DFT results

r2SCAN ΔSCF on r2SCAN+rVV10 geometries run on hydroxylated (-111) face of monoclinic-phase HfO2 bearing 2.3 terminal and 2.3 bridging OH groups per square nanometer, C atom (in C6H14O2Ti; bonded to H, O and 2 C; C-O 1.42 Å, C-C 1.52 Å) of the adsorbed product of the step O-H* + O-Ti(OiPr)3* → (O)2Ti(OiPr)2* + iPrOH (earlier: Ti(OiPr)4 binds at O-H and loses OiPr as iPrOH), areal coverage of 0.76 per square nanometer (remark: its lab check passed, but had no case like this; the product may have lower forms) finished: core-level C 1s binding energy (from the vacuum level of the adsorbate-free surface, calibrated to one measured line) = 291.65 eV